hydroxylated α-cristobalite SiO2(101) (single silanols, 4.9 OH/nm²), O atom (in C5H5O3Ru; bonded to 2 O) of the adsorbed product of the step O-Ru(C5H5)* + O3 → O-Ru(C5H5O3)* (earlier: RuCp2 binds at O-H and loses Cp as CpH), surface concentration Γ = 0.61 nm⁻² by r2SCAN+rVV10 (remark: the product may have lower forms) -> smallest bonded O–O distance 1.44 Å, largest bonded O–O distance 1.45 Å, z coordinate relative to the highest non-hydrogen atom of the slab without adsorbate 3.1 Å